Calculated properties

HISS gives Ga(Si) in 3C-SiC (space group F4̄3m) (net magnetization 1 μB (q = 0), 0 μB (q = -1)) (remark: from an extrapolated curve; such values missed their lab check) a reorganization energy in charge state 0, from the optimized geometry of charge state -1 of 0.39 eV and a S (q = 0, from the q = -1 geometry) of 8.0. DFT (r2SCAN) gives Ir(Si) in zinc blende Si₀.₅Ge₀.₅ (ordered alloy, total magnetic moment 0 μB for q = +1 and 1 μB for q = 0) (remark: such values missed their lab check) a reorganization energy in charge state +1, from the optimized geometry of charge state 0 of 0.09 eV, a S (q = +1, from the q = 0 geometry) of 6.9, an accepting-mode phonon energy ħΩ for charge state +1, along the +1/0 configuration coordinate of 13 meV, a reorganization energy in charge state 0, from the optimized geometry of charge state +1 of 0.03 eV, a S (q = 0, from the q = +1 geometry) of 2.5 and an accepting-mode phonon energy ħΩ for charge state 0, along the +1/0 configuration coordinate of 12 meV. DD-RSH-CAM gives Rh on Al's site in GaAlSb2 (space group P-4m2) (an ordered alloy) (remark: a lower state may be missing; unreliable, as a larger cell changes the relaxation energy greatly) a reorganisation energy λ for electron capture by a centre of charge +1 of 0.27 eV and a mean energy of the phonons coupled to electron capture by a center of charge +1 of 13 meV. hybrid DFT (HSE06) predicts that Na(C) in cubic diamond (C) (total spin moment of 2 μB in the +1 charge state and 3 μB in the 0 charge state, with a metastable structure in the +1 charge state) (remark: may be a broken-symmetry spin state; such values missed their lab check) has a reorganization energy in charge state +1, from the optimized geometry of charge state 0 of 0.06 eV, a S (q = +1, from the q = 0 geometry) of 0.70, an accepting-mode phonon energy ħΩ for charge state +1, along the +1/0 configuration coordinate of 85 meV, a reorganization energy in charge state 0, from the optimized geometry of charge state +1 of 0.06 eV, a S (q = 0, from the q = +1 geometry) of 0.69 and an accepting-mode phonon energy ħΩ for charge state 0, along the +1/0 configuration coordinate of 84 meV. HISS predicts that Al on Si's site next to In on Si's site in diamond cubic Si (space group Fd-3m) (net spin 0 μB at charge 0 and 1 μB at charge -1) (remark: such values missed their lab check) has a reorganization energy in charge state 0, from the optimized geometry of charge state -1 of 0.24 eV, a S (q = 0, from the q = -1 geometry) of 13, an accepting-mode phonon energy ħΩ for charge state 0, along the 0/-1 configuration coordinate of 19 meV, a reorganization energy in charge state -1, from the optimized geometry of charge state 0 of 0.31 eV, a S (q = -1, from the q = 0 geometry) of 12 and an accepting-mode phonon energy ħΩ for charge state -1, along the 0/-1 configuration coordinate of 26 meV. DD-r2SCAN gives P(Ge)–Sb(Ge) in diamond-cubic Ge (net magnetization 1 μB (q = +1), 0 μB (q = 0)) (remark: one charge is never the lowest (negative U); it has rearranged away from the named sites; the pair isn't bound at some charges; from an extrapolated curve; such values missed their lab check) a reorganization energy in charge state +1, from the optimized geometry of charge state 0 of 0.70 eV and a reorganization energy in charge state 0, from the optimized geometry of charge state +1 of 0.40 eV. DFT (r2SCAN) gives Re(Ti) in rutile (TiO₂) (net magnetization 0 μB (q = +3), 1 μB (q = +2)) (remark: depends on the cell's size; from an extrapolated curve; such values missed their lab check) a reorganization energy in charge state +2, from the optimized geometry of charge state +3 of 0.81 eV and a S (q = +2, from the q = +3 geometry) of 21. DD-r2SCAN predicts that a vacancy of La in rhombohedral LaAlO3 (space group R-3c) (net spin 4 μB at charge +1 and 3 μB at charge 0) (remark: the spin is unsure; from an extrapolated curve; such values missed their lab check) has a reorganization energy in charge state +1, from the optimized geometry of charge state 0 of 1.11 eV and a S (q = +1, from the q = 0 geometry) of 33. HISS gives C(Si) in β-Si₃N₄ (space group P6₃/m) (net magnetization 1 μB (q = +1), 0 μB (q = 0)) (remark: such values missed their lab check) a reorganization energy in charge state 0, from the optimized geometry of charge state +1 of 1.74 eV. r2SCAN with HSE06 band edges gives Ni on Al's site in CuAu-ordered GaAlAs2 (space group P-4m2) (an ordered alloy) (remark: unreliable, as a larger cell changes the relaxation energy greatly; this method missed its lab check on levels) a reorganisation energy λ for electron capture by a centre of charge 0 of 0.06 eV. hybrid DFT (HSE06) gives C(Si)–F(O) in α-quartz SiO₂ (total spin moment of 0 μB in the +1 charge state and 1 μB in the 0 charge state, with a metastable structure in the 0 charge state) (remark: such values missed their lab check) a reorganization energy in charge state +1, from the optimized geometry of charge state 0 of 2.57 eV, a S (q = +1, from the q = 0 geometry) of 46, an accepting-mode phonon energy ħΩ for charge state +1, along the +1/0 configuration coordinate of 51 meV, a reorganization energy in charge state 0, from the optimized geometry of charge state +1 of 1.99 eV, a S (q = 0, from the q = +1 geometry) of 32 and an accepting-mode phonon energy ħΩ for charge state 0, along the +1/0 configuration coordinate of 57 meV. HISS predicts that Zn(Al)–V(N) in wurtzite AlN (space group P6₃mc) (net magnetization 1 μB (q = -1), 0 μB (q = -2)) (remark: such values missed their lab check) has a reorganization energy in charge state -1, from the optimized geometry of charge state -2 of 0.86 eV, a S (q = -1, from the q = -2 geometry) of 18, an accepting-mode phonon energy ħΩ for charge state -1, along the -1/-2 configuration coordinate of 42 meV, a reorganization energy in charge state -2, from the optimized geometry of charge state -1 of 0.83 eV, a S (q = -2, from the q = -1 geometry) of 16 and an accepting-mode phonon energy ħΩ for charge state -2, along the -1/-2 configuration coordinate of 43 meV. r2SCAN with HSE06 band edges predicts that Cr(B) in c-BP (remark: unreliable, as a larger cell changes the relaxation energy greatly; this method missed its lab check on levels) has a relaxation energy for hole capture in charge state 0 of 0.31 eV. hybrid DFT (HSE06) predicts that Sb on Ga's site in zinc-blende GaSb (space group F-43m) (net spin 0 μB at charge +2 and 1 μB at charge +1) (remark: such values missed their lab check) has a reorganization energy in charge state +2, from the optimized geometry of charge state +1 of 0.09 eV, a S (q = +2, from the q = +1 geometry) of 6.3, an accepting-mode phonon energy ħΩ for charge state +2, along the +2/+1 configuration coordinate of 13 meV, a reorganization energy in charge state +1, from the optimized geometry of charge state +2 of 0.09 eV, a S (q = +1, from the q = +2 geometry) of 6.3 and an accepting-mode phonon energy ħΩ for charge state +1, along the +2/+1 configuration coordinate of 13 meV. DD-r2SCAN predicts that V(Hf)–V(O) in monoclinic HfO₂ (space group P2₁/c) (O site surrounded by 3 Hf atoms averaging 2.08 Å away, m_tot(q = +1) = 1 μB, m_tot(q = 0) = 0 μB) (remark: such values missed their lab check) has a reorganization energy in charge state +1, from the optimized geometry of charge state 0 of 1.60 eV, a S (q = +1, from the q = 0 geometry) of 66, an accepting-mode phonon energy ħΩ for charge state +1, along the +1/0 configuration coordinate of 21 meV, a reorganization energy in charge state 0, from the optimized geometry of charge state +1 of 1.70 eV, a S (q = 0, from the q = +1 geometry) of 54 and an accepting-mode phonon energy ħΩ for charge state 0, along the +1/0 configuration coordinate of 28 meV. HISS predicts that Zn(Hf) in ordered Hf₀.₅Zr₀.₅O₂ (space group Pc) (net magnetization 1 μB (q = -1), 0 μB (q = -2)) (remark: one charge is never the lowest (negative U); such values missed their lab check) has a reorganization energy in charge state -1, from the optimized geometry of charge state -2 of 1.47 eV, a S (q = -1, from the q = -2 geometry) of 43, an accepting-mode phonon energy ħΩ for charge state -1, along the -1/-2 configuration coordinate of 30 meV, a reorganization energy in charge state -2, from the optimized geometry of charge state -1 of 1.55 eV, a S (q = -2, from the q = -1 geometry) of 41 and an accepting-mode phonon energy ħΩ for charge state -2, along the -1/-2 configuration coordinate of 34 meV. hybrid DFT (HSE06) gives Os(Zn) in wurtzite ZnO (space group P6₃mc) (total spin moment of 2 μB in the +2 charge state and 3 μB in the +1 charge state, with a metastable structure in the +2 charge state) (remark: a lower electronic state was found; the spin is unsure; from an extrapolated curve; such values missed their lab check) a reorganization energy in charge state +1, from the optimized geometry of charge state +2 of 1.32 eV and a S (q = +1, from the q = +2 geometry) of 54. DFT (r2SCAN) gives F(O)–V(Ga) in β-Ga₂O₃ (space group C2/m) (Ga site with 4 O neighbours at a mean 1.84 Å and O site with 3 Ga neighbours at a mean 1.91 Å, magnetic moment 1 μ_B at q = -1 and 0 μ_B at q = -2, metastable configuration at q = -2) (remark: such values missed their lab check) a reorganization energy in charge state -1, from the optimized geometry of charge state -2 of 0.87 eV, a S (q = -1, from the q = -2 geometry) of 21, an accepting-mode phonon energy ħΩ for charge state -1, along the -1/-2 configuration coordinate of 34 meV, a reorganization energy in charge state -2, from the optimized geometry of charge state -1 of 1.15 eV, a S (q = -2, from the q = -1 geometry) of 26 and an accepting-mode phonon energy ħΩ for charge state -2, along the -1/-2 configuration coordinate of 38 meV. HISS predicts that Cu on Al's site in α-Al2O3 (space group R-3c) (net spin 1 μB at charge -1 and 0 μB at charge -2) (remark: such values missed their lab check) has a reorganization energy in charge state -1, from the optimized geometry of charge state -2 of 1.66 eV, a S (q = -1, from the q = -2 geometry) of 42, an accepting-mode phonon energy ħΩ for charge state -1, along the -1/-2 configuration coordinate of 33 meV, a reorganization energy in charge state -2, from the optimized geometry of charge state -1 of 1.62 eV, a S (q = -2, from the q = -1 geometry) of 51 and an accepting-mode phonon energy ħΩ for charge state -2, along the -1/-2 configuration coordinate of 26 meV. r2SCAN+rVV10 with HSE06 band edges predicts that Au on In's site in zinc-blende InP (space group F-43m) (remark: unreliable, as a larger cell changes the relaxation energy greatly) has a reorganisation energy λ for electron capture by a centre of charge 0 of 0.16 eV. HISS predicts that Ru(Ge) in rutile GeO₂ (net magnetization 2 μB (q = 0), 1 μB (q = -1)) (remark: such values missed their lab check) has a reorganization energy in charge state 0, from the optimized geometry of charge state -1 of 0.82 eV, a S (q = 0, from the q = -1 geometry) of 9.9, an accepting-mode phonon energy ħΩ for charge state 0, along the 0/-1 configuration coordinate of 78 meV, a reorganization energy in charge state -1, from the optimized geometry of charge state 0 of 0.81 eV, a S (q = -1, from the q = 0 geometry) of 9.9 and an accepting-mode phonon energy ħΩ for charge state -1, along the 0/-1 configuration coordinate of 78 meV. DD-r2SCAN gives interstitial H in wurtzite BeO (space group P63mc) (net spin 0 μB at charge +1 and 1 μB at charge 0, in a metastable form at charge +1) (remark: one charge is never the lowest (negative U); such values missed their lab check) a reorganization energy in charge state +1, from the optimized geometry of charge state 0 of 4.36 eV and a reorganization energy in charge state 0, from the optimized geometry of charge state +1 of 4.31 eV. DD-r2SCAN gives Fe(Ga)–Nᵢ in alpha-GaN (total spin moment of 3 μB in the +1 charge state and 4 μB in the 0 charge state, with a metastable structure in the +1 charge state) (remark: may be a broken-symmetry spin state; such values missed their lab check) a reorganization energy in charge state +1, from the optimized geometry of charge state 0 of 0.67 eV, a S (q = +1, from the q = 0 geometry) of 13, an accepting-mode phonon energy ħΩ for charge state +1, along the +1/0 configuration coordinate of 45 meV, a reorganization energy in charge state 0, from the optimized geometry of charge state +1 of 0.70 eV, a S (q = 0, from the q = +1 geometry) of 13 and an accepting-mode phonon energy ħΩ for charge state 0, along the +1/0 configuration coordinate of 48 meV. DD-r2SCAN predicts that Ge(Mg) in rock salt MgO (net magnetization 1 μB (q = +1), 0 μB (q = 0)) (remark: one charge is never the lowest (negative U); such values missed their lab check) has a reorganization energy in charge state +1, from the optimized geometry of charge state 0 of 1.66 eV, a S (q = +1, from the q = 0 geometry) of 26, an accepting-mode phonon energy ħΩ for charge state +1, along the +1/0 configuration coordinate of 59 meV, a reorganization energy in charge state 0, from the optimized geometry of charge state +1 of 1.78 eV, a S (q = 0, from the q = +1 geometry) of 29 and an accepting-mode phonon energy ħΩ for charge state 0, along the +1/0 configuration coordinate of 56 meV. HISS gives interstitial H in ZrSiO4 (space group I41/amd) (net spin 0 μB at charge +1 and 1 μB at charge 0) (remark: one charge is never the lowest (negative U); such values missed their lab check) a reorganization energy in charge state +1, from the optimized geometry of charge state 0 of 0.99 eV, a S (q = +1, from the q = 0 geometry) of 16, an accepting-mode phonon energy ħΩ for charge state +1, along the +1/0 configuration coordinate of 55 meV, a reorganization energy in charge state 0, from the optimized geometry of charge state +1 of 0.96 eV, a S (q = 0, from the q = +1 geometry) of 16 and an accepting-mode phonon energy ħΩ for charge state 0, along the +1/0 configuration coordinate of 53 meV. DFT (r2SCAN) gives N(O) in cubic Y₂O₃ (space group Ia3̄) (net magnetization 0 μB (q = +1), 1 μB (q = 0)) (remark: one charge is never the lowest (negative U); the spin is unsure; such values missed their lab check) a reorganization energy in charge state 0, from the optimized geometry of charge state +1 of 4.08 eV. hybrid DFT (HSE06) gives interstitial Ru in 2H-MoTe2 (space group P63/mmc) (remark: a lower state may be missing; unreliable, as a larger cell changes the relaxation energy greatly; this method missed its lab check on levels) a relaxation energy for hole capture in charge state -1 of 0.36 eV and an average phonon energy for hole capture in charge state -1 of 22 meV. hybrid DFT (HSE06) gives Ga on As's site in zinc-blende GaAs (space group F-43m) (net spin 0 μB at charge 0 and 1 μB at charge -1) (remark: the spin is unsure; such values missed their lab check) a reorganization energy in charge state 0, from the optimized geometry of charge state -1 of 0.20 eV, a S (q = 0, from the q = -1 geometry) of 16, an accepting-mode phonon energy ħΩ for charge state 0, along the 0/-1 configuration coordinate of 12 meV, a reorganization energy in charge state -1, from the optimized geometry of charge state 0 of 0.44 eV, a S (q = -1, from the q = 0 geometry) of 21 and an accepting-mode phonon energy ħΩ for charge state -1, along the 0/-1 configuration coordinate of 20 meV. DFT (r2SCAN) gives W on In's site next to interstitial O in InGaZnO4 (space group P2/m) (with its cations ordered, on the In site with 6 O neighbours at a mean 2.19 Å, net spin 0 μB at charge +1 and 1 μB at charge 0, in a metastable form at charge +1) (remark: one charge would lose its carrier to a band; from an extrapolated curve; such values missed their lab check) a reorganization energy in charge state 0, from the optimized geometry of charge state +1 of 0.84 eV and a S (q = 0, from the q = +1 geometry) of 22. HISS gives Ta(Cd) in zinc blende CdTe (space group F4̄3m) (net magnetization 0 μB (q = +3), 1 μB (q = +2)) (remark: such values missed their lab check) a reorganization energy in charge state +3, from the optimized geometry of charge state +2 of 0.32 eV, a S (q = +3, from the q = +2 geometry) of 25, an accepting-mode phonon energy ħΩ for charge state +3, along the +3/+2 configuration coordinate of 12 meV, a reorganization energy in charge state +2, from the optimized geometry of charge state +3 of 0.35 eV, a S (q = +2, from the q = +3 geometry) of 25 and an accepting-mode phonon energy ħΩ for charge state +2, along the +3/+2 configuration coordinate of 13 meV. DFT (r2SCAN) predicts that Cl(O) in cuprite (Cu₂O) (net magnetization 0 μB (q = +1), 1 μB (q = 0)) (remark: it has rearranged away from the named sites; one charge is never the lowest (negative U); one charge would lose its carrier to a band; such values missed their lab check) has a reorganization energy in charge state +1, from the optimized geometry of charge state 0 of 0.13 eV. hybrid DFT (HSE06) gives C(Te) in trigonal Te (remark: an unsure finite-size correction; a charge may not be stable; unreliable, as a larger cell changes the relaxation energy greatly; this method missed its lab check on levels) a relaxation energy for hole capture in charge state -2 of 0.15 eV and an average phonon energy for hole capture in charge state -2 of 19 meV.